According to r²SCAN, NiAl2O4 (space group I41/amd) (remark: doubtful: the cells may be in different spin or electronic states, so their differences needn't come from the stated change) has a DOS within ~0.4 eV of E_F of 0.433 states/eV per atom.

At the HSE06 level, Y4P3Se (space group I4/mmm) shows a DOS within ~0.4 eV of E_F of 0.197 states/eV per atom.

According to r²SCAN+SOC, Hf15B3C2N10 (space group C2/m) (close pair) has a DOS within ~0.4 eV of E_F of 0.210 states/eV per atom.

According to HSEsol, neutral antisite Pt on the Ru sublattice (Pt_Ru) in intermetallic RuCo2PtAl4 (space group Cmmm) (32-atom cell) has a DOS within ~0.4 eV of E_F of 0.204 states/eV per atom, a spin polarisation in the vicinity of the Fermi level of 22.94 %, a cell spin magnetic moment of 4.806 μB and a maximum spin magnetic moment on a single atom of 1.183 μB.

At the PBEsol level, an In dopant on a Mg site (In_Mg) in intermetallic MgY2Rh (space group P4/mmm) (1 in 8) shows a DOS within ~0.4 eV of E_F of 0.762 states/eV per atom.

According to r²SCAN, neutral H at an interstitial site (H_i) in strontium vanadium nickel arsenide (SrVNiAs2) (space group I-4m2) (25-atom cell) has a DOS within ~0.4 eV of E_F of 0.412 states/eV per atom, a spin polarisation in the vicinity of the Fermi level of 41.73 %, a cell spin magnetic moment of 6.324 μB and a maximum spin magnetic moment on a single atom of 1.567 μB.

According to r²SCAN, neutral antisite Ni on the Si sublattice (Ni_Si) in yttrium nickel silicide (Y2NiSi3) (space group P6/mmm) (24-atom cell) has a DOS within ~0.4 eV of E_F of 0.469 states/eV per atom.

According to r²SCAN, neutral O at an interstitial site (O_i) in intermetallic Au5Ag (space group Amm2) (36-atom cell) has a DOS within ~0.4 eV of E_F of 0.282 states/eV per atom.

At the rev-vdW-DF2 level, hafnium platinum selenide (HfPt4Se10) (space group P-3m1) shows a DOS within ~0.4 eV of E_F of 0.209 states/eV per atom.

At the r²SCAN level, a Li dopant on a Mg site (Li_Mg) in rubidium sodium magnesium fluoride (Rb2NaMgF6) (space group Fm-3m) (1 in 4) shows a DOS within ~0.4 eV of E_F of 1.536 states/eV per atom.

According to LDA, intermetallic CoFePd3Ni3 (space group P4mm) has a DOS within ~0.4 eV of E_F of 1.274 states/eV per atom, a spin polarisation in the vicinity of the Fermi level of -67.32 % and a maximum spin magnetic moment on a single atom of 3.121 μB.

According to HSE06, intermetallic Pd8AuSn2 (space group Immm) has a DOS within ~0.4 eV of E_F of 0.285 states/eV per atom.

According to PBEsol, a neutral Se-on-Mo antisite in EuMo6Se8 (space group R-3) (30-atom cell) has a DOS within ~0.4 eV of E_F of 0.796 states/eV per atom, a spin polarisation in the vicinity of the Fermi level of 49.42 %, a cell spin magnetic moment of 13.15 μB and a maximum spin magnetic moment on a single atom of 6.660 μB.

At the HSE06 level, neutral antisite Rh on the Ge sublattice (Rh_Ge) in calcium palladium rhodium germanide (CaPdRhGe2) (space group I-4m2) (25-atom cell) shows a DOS within ~0.4 eV of E_F of 0.395 states/eV per atom.

According to PBEsol, S substituting for P in Y2PTe (space group R3m) (25% S) has a DOS within ~0.4 eV of E_F of 0.413 states/eV per atom.

According to HSE06, Ti substituting for W in HfTaW2Si2 (space group Fmm2) (8.33% Ti) has a DOS within ~0.4 eV of E_F of 0.493 states/eV per atom.

According to r²SCAN, a neutral W vacancy (V_W) (next to 2 Ti and 6 W) in intermetallic TiW7 (space group Im-3m) (32-atom cell) has a DOS within ~0.4 eV of E_F of 0.559 states/eV per atom.

According to WC, intermetallic MgCdCu3Ga (space group P63mc) has a DOS within ~0.4 eV of E_F of 0.202 states/eV per atom.

In the lab, FePd3 (Pm-3m) shows an ordered moment of 3.1 μB (Cu3Au type, for Fe, atomically ordered, neutron diffraction). At the PBEsol level, L12 FePd3 (space group Pm-3m) shows a DOS within ~0.4 eV of E_F of 1.028 states/eV per atom, a spin polarisation in the vicinity of the Fermi level of -49.31 % and a maximum spin magnetic moment on a single atom of 3.329 μB.

At the PBEsol level, neutral O at an interstitial site (O_i) in intermetallic Ni7Zn (space group Fm-3m) (32-atom cell) shows a DOS within ~0.4 eV of E_F of 1.262 states/eV per atom, a spin polarisation in the vicinity of the Fermi level of -42.64 % and a maximum spin magnetic moment on a single atom of 0.569 μB.

According to optB86b-vdW, an In dopant on a Mg site (In_Mg) in intermetallic MgHf2Zr (space group P4mm) (1 in 9) has a DOS within ~0.4 eV of E_F of 0.933 states/eV per atom.

According to r²SCAN, In substituting for Sn (site 1 of 2) in Pd12AgSn3 (space group P4/mmm) (1 in 6) has a DOS within ~0.4 eV of E_F of 0.678 states/eV per atom.

According to HSE06, a neutral O interstitial (O_i) in iron bismuth oxide (FeBiO4) (space group Cmmm) (24-atom cell) has a DOS within ~0.4 eV of E_F of 0.070 states/eV per atom, a spin polarisation in the vicinity of the Fermi level of -0.15 % and a maximum spin magnetic moment on a single atom of 4.154 μB.

At the r²SCAN level, a Ni dopant on a Co site (Ni_Co) (11-fold site) in manganese cobalt phosphide (MnCo6P4) (space group P-6m2) (8.33% Ni) shows a DOS within ~0.4 eV of E_F of 0.480 states/eV per atom, a spin polarisation in the vicinity of the Fermi level of -23.07 %, a cell spin magnetic moment of 9.241 μB and a maximum spin magnetic moment on a single atom of 3.962 μB.

At the optPBE-vdW level, copper aluminum nickel oxide (Cu4Al7NiO16) (space group Cmm2) (close pair) shows a DOS within ~0.4 eV of E_F of 0.443 states/eV per atom, a spin polarisation in the vicinity of the Fermi level of -63.81 %, a cell spin magnetic moment of 5.994 μB and a maximum spin magnetic moment on a single atom of 0.602 μB.

According to BEEF-vdW, intermetallic Au6Cu (space group I4/mmm) (remark: doubtful: the cells may differ in a second way, such as a distortion that only some of them made, so their differences needn't come from the stated change) has a DOS within ~0.4 eV of E_F of 0.291 states/eV per atom.

At the r²SCAN level, Rh substituting for Ir in Mn4IrCoSi2 (space group P-4m2) (1 in 4) (remark: doubtful) shows a DOS within ~0.4 eV of E_F of 0.526 states/eV per atom, a spin polarisation in the vicinity of the Fermi level of 34.05 %, a cell spin magnetic moment of 19.4 μB and a maximum spin magnetic moment on a single atom of 3.325 μB.

According to r²SCAN, intermetallic Sc2Pd3Al (space group P-3m1) has a DOS within ~0.4 eV of E_F of 0.524 states/eV per atom.

According to HSEsol, Zr2NaAsTe2 (space group R-3m) has a DOS within ~0.4 eV of E_F of 0.238 states/eV per atom.

At the SCAN+rVV10 level, intermetallic La8Rh3Co (space group R-3m) shows a DOS within ~0.4 eV of E_F of 0.919 states/eV per atom.

At the rev-vdW-DF2 level, a Sc dopant on a Hf site (Sc_Hf) in hafnium silicide (Hf3Si) (space group Pm-3n) (1 in 24) shows a DOS within ~0.4 eV of E_F of 1.075 states/eV per atom.

According to BLYP, a Ta dopant on a W site (Ta_W) in tungsten vanadium oxide (WV2O6) (space group P42/mnm) (1 in 4) has a DOS within ~0.4 eV of E_F of 0.470 states/eV per atom, a spin polarisation in the vicinity of the Fermi level of 86.06 %, a cell spin magnetic moment of 14.97 μB and a maximum spin magnetic moment on a single atom of 1.712 μB.